Calculated properties

Within DFT (PBE), Al substituting for Sn (4-fold site) in Sn3N4 (space group I41/amd) (1 in 12) is found to have a largest local magnetic moment (spin contribution) of 0.085 μ_B.
Within DFT (PBEsol), intermetallic Nb2Co2SnPb (space group P-4m2, no. 115) is found to have a NbCoSn–NbCoPb mixing energy (F-43m endmembers as reference) of 1.059 meV atom⁻¹.
A neutral oxygen-site vacancy (site 1 of 8) in SiO2 (silica) (space group P1, no. 1) (Si-rich environment, 24 atoms per supercell) was studied in vdW-DF-C09 (remark: doubtful: it includes the strain energy of another functional's geometry), where its formation energy equals 1.4 eV.
Within r2SCAN meta-GGA, a neutral magnesium-site vacancy in potassium magnesium scandium nitride (KMgScN2) (space group P-4m2, no. 115) (40-atom cell, μ_i = μ_i(pure element)) is found to have a formation energy of 4.7 eV.